SiBiTe3, neutral silicon antisite on the bismuth site (Si_Bi) in a sheet, 30-atom supercell; MS0; workfunction: 4.91 eV
SrAlNbO5 (C2/c), tin dopant on an aluminum site (Sn_Al), sublattice concentration 1/4; HSE06 hybrid DFT; theoretical largest eigenvalue gap in the neighborhood of the Fermi level: 3.278 eV; theoretical energy separation between the highest filled and lowest empty states: 0.742 eV; total magnetic moment per cell: 1 Bohr magnetons; maximum local spin moment: 0.133 Bohr magnetons
NiTi2O5 (Cmcm), phosphorus dopant on an oxygen site (P_O) (next to 1 Ni and 3 Ti), sublattice concentration 1/30; r2SCAN+rVV10; total magnetic moment per cell: 11 Bohr magnetons; maximum local spin moment: 1.653 Bohr magnetons
Nb3Cr3C (Fd-3m), Sc substituting for Nb, 1 in 12; HSE06 hybrid DFT; energy of substitution: 0.87 eV
Ca2PdAu3In2 (P3m1), strontium dopant on a calcium site (Sr_Ca) (14-fold site), sublattice concentration 1/8; r2SCAN meta-GGA; lattice constant a: 4.706 Å; c-axis length: 9.194 Å; average distance from the dopant site to its 14 nearest neighbors: 3.317 Å; ΔV_atom/V_atom: 1.195 %
Hf3TaNb2C6 (C2/m), (010)-oriented surface, 4.8 Å slab; r2SCAN meta-GGA; N(E) within ~0.2 eV of EF: 0.445 states/eV per atom
SrCaMgAsSb (Cmc21); PET-OMAD-S (machine-learned potential); average volume per atom: 28.7 Å3/atom
Sn3Ge9Si2 (P1), neutral missing germanium atom (v_Ge) (site 8 of 9), supercell size: 28 atoms, reference: pure elements; PET-OMat-S (machine-learned potential); ΔEf: 1.49 eV
Fe2Al (P-3m1), (0001)-oriented surface, 10.2 Å slab; DFT (PBEsol); workfunction: 3.92 eV
Ga2SiSe (I-42d); GW (G0W0@r2SCAN); theoretical E_gap: 1.86 eV
ZrCuGeAs (P4/nmm), (100)-oriented surface, 9.2 Å slab; HSE06 hybrid DFT (remark: doubtful: it includes the strain energy of another functional's geometry); γ_surf: 1.68 J/m2
HfTi2VN4 (P4mm); DFT (PBEsol); N(E) within ~0.4 eV of EF: 0.535 states/eV per atom